RPBE//rev-vdW-DF2 predicts that atomic Si adsorbed on Si-terminated tetragonal MoSi2(112) precovered with 16.9 Si per nm² (simulation cell of 1.24 nm² in the surface plane) (remark: the same calculation in rev-vdW-DF2 missed its lab check on clean surfaces; the surface itself rearranges; the layer rearranges into a lower form than its reference) has a formation energy referenced to gas-phase SiH4 and H2 of 0.18 eV and an adsorption energy penalty vs. the clean surface (positive = weaker binding) of 0.16 eV.
r2SCAN+rVV10//rev-vdW-DF2 gives BBB/Ru(10-15) (remark: the same calculation in rev-vdW-DF2 missed its lab check) a formation energy referenced to gas-phase BH3 and H2 of -5.17 eV.
RPBE//rev-vdW-DF2 gives Al(N(CH3)2)I* on Al-terminated Al3Ta(110) (remark: the same calculation in rev-vdW-DF2 missed its lab check) a formation energy relative to Al(s), CH4(g), NH3(g), HI(g) and H2(g) of 0.20 eV.
DFT-HSE06 gives the nitrogen-on-oxygen substitutional defect in InGaZnO4 (amorphous, low density, 5.53 g/cm³) (at an O site originally bonded to Zn at 2.07 Å, In at 2.09 Å, In at 2.15 Å, Zn at 2.17 Å, Fermi level at the conduction band minimum, against ½N2 and ½O2) (remark: a learned potential made the glass; not checked against measurements, and a related check on crystals missed; a single hole may be bound too weakly; one site in one model) an E_form, charge state 0 of 4.50 eV.
RPBE//rev-vdW-DF2 gives B2* on Al-terminated θ-CuAl2(001) (remark: the same calculation in rev-vdW-DF2 missed its lab check) a formation energy referenced to gas-phase BH3 and H2 of -0.69 eV.
r2SCAN+rVV10//rev-vdW-DF2 predicts that CH2CHCH2/Mo(321) (remark: the same calculation in rev-vdW-DF2 missed its lab check) has a formation energy referenced to gas-phase CH4 and H2 of 1.12 eV.
rev-vdW-DF2 predicts that IrCl on O-precovered Ir(111) (9.7 O/nm²) (simulation cell of 1.03 nm² in the surface plane) (remark: this method missed its lab check on clean surfaces; the layer rearranges into a higher form than its reference, and a lower one may exist; the search may have missed a lower arrangement of the layer) has a ΔEf (vs. Ir(s), HCl(g), H2(g)) of 0.33 eV and an adsorption energy penalty vs. the clean surface (positive = weaker binding) of 0.31 eV.
rev-vdW-DF2 predicts that C2 on O-precovered Rh(111) (7.9 O/nm²) (simulation cell of 1.01 nm² in the surface plane) (remark: this method missed its lab check on clean surfaces; the layer rearranges into a higher form than its reference, and a lower one may exist; the search may have missed a lower arrangement of the layer) has a formation energy referenced to gas-phase CH4 and H2 of 5.37 eV and an adsorption energy penalty vs. the clean surface (positive = weaker binding) of 1.85 eV.
RPBE//rev-vdW-DF2 predicts that SiH adsorbed on silicon-terminated C54-TiSi2(111) after deposition of 17.6 at./nm² of silicon (simulation cell of 1.36 nm² in the surface plane) (remark: the same calculation in rev-vdW-DF2 missed its lab check on clean surfaces; the surface itself rearranges; the layer rearranges into a lower form than its reference; an adsorbed state may be short-lived; the layer has a lower arrangement that the search missed; the search may have missed a lower arrangement of the layer) has a formation energy referenced to gas-phase SiH4 and H2 of 0.14 eV and an adsorption energy penalty vs. the clean surface (positive = weaker binding) of -0.06 eV.
DD-PBE0 gives N on O's site in amorphous In-Ga-Zn oxide (In:Ga:Zn = 2:2:1) (mean over sites, Fermi level at the conduction band minimum, against ½N2 and ½O2) (remark: a learned potential made the glass; not checked against measurements, and a related check on crystals missed) an E_form, charge state +1 of 6.07 eV and an E_form, charge state -1 of 3.53 eV.
RPBE//rev-vdW-DF2 gives CHCHC* on N/Ti-terminated TiN(100) (remark: the same calculation in rev-vdW-DF2 missed its lab check) a formation energy referenced to gas-phase CH4 and H2 of 6.14 eV.
optB88-vdW//rev-vdW-DF2 gives CCCC adsorbed on Al-terminated γ-TiAl(110) (remark: the same calculation in rev-vdW-DF2 missed its lab check) a formation energy referenced to gas-phase CH4 and H2 of 5.44 eV.